DFT results

Task: estimate the G0W0 with spin-orbit coupling result for GaAl2Se3 in C2/m.
Answer: calculated bandgap energy 3.03 eV

Task: estimate the r2SCAN result for NiThN2 in I4/mcm, #140.
Answer: calculated bandgap energy 0.00 eV

Task: estimate the r2SCAN result for Y2HfO5 in C2/c.
Answer: calculated bandgap energy 4.25 eV

Q: What does HSE06 give for Zn2Sn2SbAs3 in C2, #5?
A: The calculated bandgap energy is 0.51 eV.